Calculated properties

Al(CH$_3$)$_2$Cl···CH$_3$C(O)OH reactant complex on the gas-phase protonolysis pathway to Al(CH$_3$C(O)O)(CH$_3$)Cl + CH$_4$, S = 0 | ωB97M-V//ωB97X-D3(BJ) (remark: not checked against measurements) | enthalpy relative to the separated reactants at 298 K -121.6 kJ/mol
product complex of the gas-phase abstraction Ru(CH2CHCH2)2(cod) + CH3 → Ru(cyclo[CH2CH2CHCHCH2CHCHCH])(CH2CHCH2)2 + CH4, doublet; cod: 1,5-cyclooctadiene | PW6B95-D3(BJ)//ωB97X-D3(BJ) (remark: not checked against measurements) | enthalpy relative to the separated reactants at 298 K -70.9 kJ/mol
the reactant complex of the gas-phase abstraction Al(CH3)3 + F → Al(CH2)(CH3)2 + HF, doublet | ωB97M-V//ωB97X-D3(BJ) (remark: not checked against measurements) | enthalpy relative to the separated reactants at 298 K -346.3 kJ/mol
reactant complex of the gas-phase oxidative addition Cu(acac) + HCl → CuH(acac)Cl, singlet; acac: acetylacetonate | r²SCAN-D4//ωB97X-D3(BJ) (remark: not checked against measurements) | enthalpy relative to the separated reactants at 298 K -64.7 kJ/mol
post-reactive complex in the gas-phase reaction of Si(OCH$_3$)$_4$ with N$_2$H$_4$ to give Si(NHNH$_2$)(OCH$_3$)$_3$ and CH$_3$OH, S = 0 | PBE0-D3(BJ)//ωB97X-D3(BJ) (remark: not checked against measurements) | enthalpy relative to the separated reactants at 298 K 14.9 kJ/mol
encounter complex for gas-phase conversion of GaH(CH$_3$)$_2$ and AlH$_3$ into GaH$_2$(CH$_3$) and AlH$_2$(CH$_3$) by ligand exchange, S = 0 | ωB97M-V//ωB97X-D3(BJ) (remark: not checked against measurements) | enthalpy relative to the separated reactants at 298 K -120.5 kJ/mol
reactant complex of the gas-phase abstraction Co(tmeda)Cl2 + NH2 → Co(CH3N(CH3)CH2CHN(CH3)CH3)Cl2 + NH3, triplet; tmeda: tetramethylethylenediamine | r²SCAN-D4//ωB97X-D3(BJ) (remark: not checked against measurements; spin-contaminated) | enthalpy relative to the separated reactants at 298 K -83.6 kJ/mol
intermediate of the gas-phase ligand exchange Ni(acac)2 + SiH3N(CH3)2 → Ni(N(CH3)2)(acac) + SiH3OC(CH3)(CHC(CH3)(O)), triplet, with both the old and the new bonds; acac: acetylacetonate | PBE0-D3(BJ)//ωB97X-D3(BJ) (remark: not checked against measurements; a ground state's spin is unsure) | enthalpy relative to the separated reactants at 298 K -13.2 kJ/mol
reactant complex of the gas-phase abstraction Ir(acac)(CO)2 + O → Ir(CH3C(O)CHC(CH2)O)(CO)2 + OH, triplet; acac: acetylacetonate | ωB97M-V//ωB97X-D3(BJ) (remark: not checked against measurements) | enthalpy relative to the separated reactants at 298 K -94.4 kJ/mol
product complex formed when Hf(N(CH$_3$)$_2$)4 is protonolyzed by N$_2$H$_4$ in the gas phase to Hf(N(CH$_3$)$_2$)3(NH$_2$NH) and HN(CH$_3$)$_2$, S = 0 | r²SCAN-D4//ωB97X-D3(BJ) (remark: not checked against measurements) | enthalpy relative to the separated reactants at 298 K -86.1 kJ/mol
the reactant complex of the gas-phase protolysis Rh(EtCp)(CO)2 + HCOOH → Rh(HCOO)(CO)2 + EtCpH, singlet; EtCpH: 1-ethylcyclopentadiene | PBE0-D3(BJ)//ωB97X-D3(BJ) (remark: not checked against measurements) | enthalpy relative to the separated reactants at 298 K -31.0 kJ/mol
reactant complex of the gas-phase abstraction Ru(MeCp)2 + CH3 → Ru(cyclo[C(CH2)CHCHCHCH])(MeCp) + CH4, in the doublet electronic state | PBE0-D3(BJ)//ωB97X-D3(BJ) (remark: not checked against measurements) | enthalpy relative to the separated reactants at 298 K -1.2 kJ/mol
intermediate of the gas-phase ligand exchange Mo(N(CH3)2)4 + SiH2I2 → Mo(N(CH3)2)3I + SiH2IN(CH3)2, singlet state, old and new bonds both present | r²SCAN-D4//ωB97X-D3(BJ) (ωB97X-V for some structures) (remark: not checked against measurements) | enthalpy relative to the separated reactants at 298 K 2.5 kJ/mol
product complex for the gas-phase ligand-exchange reaction In(C$_2$H$_5$)Cl$_2$ + Zn(C$_2$H$_5$)$_2$ → In(C$_2$H$_5$)$_2$Cl + Zn(C$_2$H$_5$)Cl, S = 0 | r²SCAN-D4//ωB97X-D3(BJ) (remark: not checked against measurements) | enthalpy relative to the separated reactants at 298 K -147.9 kJ/mol
reactant adduct in the vapor-phase protolysis step Ga(CH$_3$O)(CH$_3$)$_2$ + CH$_3$OH → Ga(CH$_3$O)$_2$(CH$_3$) + CH$_4$, S = 0 | PBE0-D3(BJ)//ωB97X-D3(BJ) (remark: not checked against measurements) | enthalpy relative to the separated reactants at 298 K -57.7 kJ/mol
product complex of the gas-phase ligand exchange CoCl2 + Al(N(CH3)2)3 → Co(N(CH3)2)Cl + Al(N(CH3)2)2Cl, quartet PES | ωB97M-V//ωB97X-D3(BJ) (remark: not checked against measurements) | enthalpy relative to the separated reactants at 298 K -228.0 kJ/mol
intermediate of the gas-phase reaction Hf(MeCp)2(CH3)2 + HOSiH2OSiH2OH → Hf(OSiH2OSiH2OH)(MeCp)2(CH3) + CH4, singlet, whose only reacting bonds are the old H-O and the new H-C; path: direct proton transfer from the second OH; second reactant: a molecular model of a pair of neighbouring silanols; surface modeled: silica | ωB97M-V//ωB97X-D3(BJ) (remark: not checked against measurements) | enthalpy relative to the separated reactants at 298 K -209.3 kJ/mol
reactant complex of the gas-phase abstraction Pt(CH3)2(cod) + F → Pt(cyclo[CH2CH2CHCHCH2CHCHCH])(CH3)2 + HF, doublet; cod: 1,5-cyclooctadiene | PBE0-D3(BJ)//ωB97X-D3(BJ) (remark: not checked against measurements) | enthalpy relative to the separated reactants at 298 K -175.7 kJ/mol
intermediate minimum on the potential energy surface for the gas-phase ligand exchange MoHCl$_4$ + BH$_3$ → MoH$_2$Cl$_3$ + BH$_2$Cl, doublet, with both the old and the new bonds, off the path | PW6B95-D3(BJ)//ωB97X-D3(BJ) (ωB97X-V for some structures) (remark: not checked against measurements) | enthalpy relative to the separated reactants at 298 K -91.8 kJ/mol
Ga(CH$_3$)$_3$···CH$_3$C(O)OH reactant complex on the gas-phase protonolysis pathway to Ga(CH$_3$C(O)O)(CH$_3$)$_2$ + CH$_4$, S = 0 | ωB97M-V//ωB97X-D3(BJ) (remark: not checked against measurements) | enthalpy relative to the separated reactants at 298 K -56.6 kJ/mol
intermediate of the gas-phase ligand exchange Pt(CH3)2(cod) + AlH(CH3)2 → PtH(CH3)(cod) + Al(CH3)3, singlet, with both the old and the new bonds; cod: 1,5-cyclooctadiene | r²SCAN-D4//ωB97X-D3(BJ) (remark: not checked against measurements) | enthalpy relative to the separated reactants at 298 K -79.4 kJ/mol
the reactant complex of the gas-phase oxidative addition Ir(Me-amd)(CO) + SiH2Cl2 → Ir(Me-amd)(SiH2Cl)Cl(CO), singlet; Me-amd: N,N'-dimethylacetamidinate | PBE0-D3(BJ)//ωB97X-D3(BJ) (remark: not checked against measurements) | enthalpy relative to the separated reactants at 298 K -20.6 kJ/mol
gas-phase product complex Mo(N(CH$_3$)$_2$)3(SiH$_3$)·SiH$_3$N(CH$_3$)$_2$ from the silylation Mo(N(CH$_3$)$_2$)4 + Si$_2$H$_6$, S = 0 | PBE0-D3(BJ)//ωB97X-D3(BJ) (ωB97X-V for some structures) (remark: not checked against measurements) | enthalpy relative to the separated reactants at 298 K 8.5 kJ/mol
reactant complex of the gas-phase oxidative addition Ru(dmbd)(CO)2 + HF → RuH(dmbd)F(CO)2, singlet; dmbd: 2,3-dimethylbutadiene | PBE0-D3(BJ)//ωB97X-D3(BJ) (remark: not checked against measurements) | enthalpy relative to the separated reactants at 298 K -22.5 kJ/mol